Calculated properties

[HSE06 on r2SCAN geometries] amorphous In-Ga-Zn-O (In:Ga:Zn = 2:1:1), O atom (bonded to 1 In, 2 Ga and 1 Zn; 2.75 Å from the defect) at an O vacancy (charge 0; the missing O was bonded to 2 In and 1 Ga; nearest metals Ga at 1.6 Å, In at 1.9 Å, In at 2.6 Å, Zn at 2.7 Å and Zn at 2.9 Å) (remark: such values missed their lab check; a learned potential made the glass): ¹⁷O quadrupole coupling constant (C_Q) = -3.19 MHz
[r²SCAN] amorphous In-Ga-Zn-O (In:Ga:Zn = 1:1:4), O atom (bonded to 1 Ga and 3 Zn; 3.31 Å from the defect) at an O vacancy (charge +2; the missing O was bonded to 1 In and 3 Zn; nearest metals Zn at 2.4 Å, Zn at 2.4 Å, Zn at 2.4 Å, In at 2.6 Å and Zn at 3.1 Å) (remark: such values missed their lab check; a learned potential made the glass; includes a lasting rearrangement of the glass; the sign means little, as η is near 1): ¹⁷O quadrupole coupling constant (C_Q) = -1.37 MHz, ηQ = 0.96